Calculated properties

HfTi3C2N2 (P4/mmm) by DFT (r2SCAN) -> computed band gap 0.00 eV
tetragonal ZrTiPd (P4/nmm), +0.8% (001) biaxial strain by MACE-MPA-0 (machine-learned potential) -> energy relative to the unstrained cell 0.588 meV/atom, mean in-plane stress, positive in tension 0.636 GPa
orthorhombic BaTiO₃ (Amm2), +1.5% shear, axes [010] and [001] by optPBE-vdW -> computed smallest direct gap 2.646 eV; vs lab value: unstrained BaTiO3 (tetragonal, P4mm): smallest direct gap = 3.05 eV (single crystal, 298 K, from k^2 extrapolation, optical absorption edge)
trigonal SrBeSbH (P3m1) by DFT-PBEsol -> mean electron mass 0.56 m_e
monoclinic ZrTiHfS₆ (Cm) by HSE06+D3(BJ) -> computed band gap 1.03 eV
trigonal CdZrSeO₆ (P312), lattice parameters set to CdTiSeO₆ values by DFT (r2SCAN) -> computed smallest direct gap 2.520 eV
trigonal Sr₂MgH₆ (P-3m1) by OFR2 -> volume 11.7 Å³/atom
rhombohedral HfMn₃CuZn (R3m) by DFT (r2SCAN) -> density of states within about 0.2 eV of the Fermi level 0.832 states/eV per atom
orthorhombic ordered Ba₂Al₀.₅Ga₁.₅O₅ (Fmm2) by r2SCAN+rVV10 -> energy of formation -2.63 eV/atom
rhombohedral Sc₂PbZrO₆ (R3) by DFT (r2SCAN) -> static permittivity 27.3
rhombohedral CdGa₄P₄Se (R3m), uniaxial strain ∥ [0001]: +1%, transverse dimensions constant by DFT-PBEsol (remark: doubtful) -> static permittivity 13.0
orthorhombic ordered Cs₀.₅Na₀.₅AuF₄ (Imm2) by DFT-PBEsol -> volume 17.3 Å³/atom
tetragonal CuAlCl₄ (I-4) by hybrid DFT (HSE06) -> lattice constant a 5.789 Å, lattice constant c 9.980 Å, density 2.307 g/cm³, mean distance to the nearest neighbour 2.188 Å, mean distance from Al to its 4 nearest neighbours 2.153 Å
LaZn2GaAl (Imm2) by MACE-MPA-0 (machine-learned potential) (remark: without LO-TO splitting) -> top optical phonon 249 cm-1
cubic Be₃HgTe₄ (P-43m), -3% (110) biaxial strain by DFT (LDA) (remark: without LO-TO splitting) -> top optical phonon 519 cm-1
HfGeO4 (I41/amd) by hybrid DFT (HSE06) -> computed smallest direct gap 6.256 eV